Simulation summary

Q: What does ωB97X-D3(BJ) give for a gas-phase ligand-exchange intermediate (reactants ReF$_{6}$ + AlH(CH$_{3}$)$_{2}$, products ReHF$_{5}$ + Al(CH$_{3}$)$_{2}$F) (doublet intermediate bearing both the old and the new bond)?
A: The ΔS(298 K, 1 bar) relative to separated reactants is -166.4 J/(mol K), the r(Re–Al) for the extra bond linking the two reactants is 3.06 Å, the Mayer bond order of the additional Re–Al bond between the two reactants is 0.14, the q$_{Hirshfeld}$ (first reactant fragment) is -0.24 e and the sum of atomic spin populations over the first reactant is 1.01.

Task: estimate the r2SCAN ΔSCF on r2SCAN+rVV10 geometries result for a surface O atom (bonded to Zn, and to Sn of the adsorbate; 0.6 Å above the adsorbate-free surface's top heavy atom) beside the adsorbed product of the step O-H* + SnI4 → O-SnI3* + HI on hydroxylated wurtzite ZnO(0001) (5.6 bridging OH/nm²) (areal coverage of 0.92 per square nanometer) (remark: its lab check passed, but had no case like this; the slab has an unscreened polarization field; the product may have lower forms).
Answer: final-state contribution to the O 1s core-level shift relative to the substrate peak -0.24 eV

Task: estimate the LAK on r2SCAN geometries result for Nb_Ga-doped α-Ga$_{2}$O$_{3}$ (R-3c) at 3.12% Ga-site occupancy (1.3×10^21 cm^-3) (periodic dopants in the neutral charge state, lattice vectors of the r2SCAN-relaxed undoped host, spin-orbit effects omitted) (remark: not checked against measurements).
Answer: average energy of the next-to-lowest minority-spin Nb d band within the conduction band, from the valence band edge 6.57 eV, lower edge of the second-lowest minority-spin Nb d band in the conduction band relative to the VBM 6.49 eV, top of the second-lowest minority-spin Nb d level in the conduction band above the valence band edge 6.61 eV, filling of the second minority-spin Nb d level counted up from the lowest, in the conduction band 0.0 % and Nb-projected weight of the second-lowest minority-spin Nb d level in the conduction band 68 %

Q: What does DD-RSH-CAM give for a palladium interstitial in paratellurite (TeO$_{2}$) (remark: a lower state may be missing; less sure for a partly filled d or f shell; the host's gap may be too wide; this method missed its lab check)?
A: The (+4/+2) charge transition level above the VBM is 0.35 eV, the (+4/+2) charge transition level below the CBM is 4.62 eV, the (+2/+1) charge transition level above the VBM is 2.06 eV, the (+2/+1) charge transition level below the CBM is 2.91 eV, the (+1/0) charge transition level above the VBM is 2.86 eV and the (+1/0) charge transition level below the CBM is 2.11 eV.

Task: estimate the transition-state theory on HSE06-D3(BJ)//r2SCAN+rVV10 result for the reaction SiH2Cl2 → SiH2Cl* + Cl* (dissociative adsorption) on bare Si(100) surface, p(2×2) buckled-dimer reconstruction (A$_{cell}$ = 1.18 nm²) (remark: r2SCAN+rVV10 missed its lab check on barriers; a barrierless path may exist).
Answer: log10 of the gas-surface reaction rate per available site (s⁻¹) at a reactant partial pressure of 1 Torr and 400 °C 4.3, log10 surface reaction rate constant (s⁻¹, from the adsorbed state, 100 °C) 11.2, log10 surface reaction rate constant (s⁻¹, from the adsorbed state, 200 °C) 11.3, log10 surface reaction rate constant (s⁻¹, from the adsorbed state, 300 °C) 11.4 and log10 surface reaction rate constant (s⁻¹, from the adsorbed state, 400 °C) 11.4

Q: What does harmonic transition-state theory on optB88-vdW//rev-vdW-DF2 give for the reaction Al(iPr-amd)I* → AlI* + iPr-amd* on Al/Cu-terminated η2-CuAl(001) (axes b < c < a) (iPr-amd: N,N'-diisopropylacetamidinate) (remark: the same calculation in rev-vdW-DF2 missed its lab check on barriers)?
A: The log₁₀ of the forward rate constant k$_{f}$ (s⁻¹) at 200 °C is 1.7, the log₁₀ of the forward rate constant k$_{f}$ (s⁻¹) at 300 °C is 4.0, the log₁₀ of the forward rate constant k$_{f}$ (s⁻¹) at 400 °C is 5.5 and the lg(k$_{rev}$/s⁻¹) at 300 °C, site-normalised, unit coverages is 4.1.

Task: estimate the DFT-HSE06 result for Al_Zr near the a-ZrO$_{2}$/a-Al$_{2}$O$_{3}$ interface (distance to interface 1 = 1.3 Å, in a-ZrO$_{2}$, O coordination number 7) (remark: one site in one model; involves a charge at which the stack's own anions bond to each other; not converged with the cell's size; this method missed its lab check; includes rebonding).
Answer: unrelaxed trap level (+2 → +1, initial-state geometry) above the valence band top of amorphous ZrO$_{2}$ 2.89 eV, reorganisation energy released in charge state +1 after vertical charge transition from +2 1.79 eV and total mass-weighted displacement, +2/+1 13.7 amu^½ Å

Task: estimate the DFT-r2SCAN result for a free-standing 3.12 nm thick (001) film of tetragonal WSi$_{2}$ (space group I4/mmm) (24 atomic planes, both surfaces ending in Si 1.29 Å above the adjacent W plane as cut).
Answer: N(E$_{F}$) 0.113 states/(eV atom)